Simulation summary

trigonal Gd₄AuO₄N (No. 164) was studied in r2SCAN meta-GGA, where its theoretical direct gap Eg^dir equals 0.92 eV. tetragonal BaAgTeF (No. 129) was studied in HSE06 hybrid DFT, where its theoretical direct gap Eg^dir equals 2.43 eV, its ρ_calc equals 6.45 g/cc and its formation energy ΔEcp relative to the most competing phases equals -36 meV per atom. Experiment gives CdIn2S4 (Fd-3m) a smallest direct gap of 2.47 eV (300 K, photovoltaic effect) and a density of 4.85 g/cm³ (cadmoindite). spinel CdIn₂S₄ was studied in HSE06 hybrid DFT, where its theoretical direct gap Eg^dir equals 2.36 eV, its ρ_calc equals 4.82 g/cc and its formation energy ΔEcp relative to the most competing phases equals -32 meV per atom. Within r2SCAN+U, colquiriite-type LiCaFeF₆ is found to have a theoretical direct gap Eg^dir of 4.05 eV. monoclinic Li₄Ni₃Fe₄O₁₁ (No. 8) was studied in r2SCAN+U, where its theoretical direct gap Eg^dir equals 2.22 eV. Within HSE06 hybrid DFT, NaCdVO4 (Cmcm) is found to have a theoretical direct gap Eg^dir of 4.70 eV. rhombohedral YBiTeI (No. 166) was studied in HSE06 hybrid DFT, where its theoretical direct gap Eg^dir equals 1.13 eV. MgZnS2 (I-42d) was studied in HSE06 hybrid DFT, where its theoretical direct gap Eg^dir equals 3.95 eV. When CaSiF6 (phase not stated) is measured, the density is 2.66 g/cm³ (291 K). Within HSE06 hybrid DFT, CaSiF6 (R-3) is found to have a theoretical direct gap Eg^dir of 9.73 eV, a ρ_calc of 2.50 g/cc and a formation energy ΔEcp relative to the most competing phases of -68 meV per atom. Within DFT (PBE), BaNdON (P21/c) (remark: 4f levels left out) is found to have a theoretical direct gap Eg^dir of 1.25 eV. Within HSE06 hybrid DFT, orthorhombic BaIn₂Te₄ (No. 66) is found to have a theoretical direct gap Eg^dir of 1.88 eV. Within HSE06 hybrid DFT, cubic KBaP (No. 216) is found to have a theoretical direct gap Eg^dir of 2.01 eV. orthorhombic LiFeMoO₄ (No. 74) was studied in r2SCAN+U, where its theoretical direct gap Eg^dir equals 0.73 eV. orthorhombic BaCuVSe₄ (No. 40) was studied in HSE06 hybrid DFT, where its theoretical direct gap Eg^dir equals 1.44 eV. orthorhombic Ba₂TcO₄ (No. 55) was studied in HSE06 hybrid DFT, where its theoretical direct gap Eg^dir equals 2.68 eV, its ρ_calc equals 6.47 g/cc and its formation energy ΔEcp relative to the most competing phases equals 217 meV per atom. orthorhombic MgB₂ON₂ (No. 36) was studied in HSE06 hybrid DFT, where its theoretical direct gap Eg^dir equals 6.29 eV. orthorhombic Li₂MnSeS (No. 24) was studied in HSE06 hybrid DFT, where its theoretical direct gap Eg^dir equals 3.81 eV. Within HSE06 hybrid DFT, monoclinic Na₃LiGe₂O₆ (No. 12) is found to have a theoretical direct gap Eg^dir of 5.68 eV. Rb2PtH6 (Fm-3m) was studied in HSE06 hybrid DFT, where its theoretical direct gap Eg^dir equals 5.05 eV. Within r2SCAN+U, rhombohedral NiSnO₃ (No. 148) is found to have a theoretical direct gap Eg^dir of 2.46 eV. Within r2SCAN meta-GGA, trigonal CdThBr₆ (No. 163) is found to have a theoretical direct gap Eg^dir of 4.03 eV. NbSeI (F-43m) was studied in HSE06 hybrid DFT, where its theoretical direct gap Eg^dir equals 1.22 eV. Experiment gives SiC (cubic, F-43m) a smallest direct gap of 6.0 eV (300 K). 8H-SiC was studied in HSE06 hybrid DFT, where its theoretical direct gap Eg^dir equals 3.85 eV. Within HSE06 hybrid DFT, tetragonal TlAg₂PS₄ (No. 121) is found to have a theoretical direct gap Eg^dir of 2.81 eV.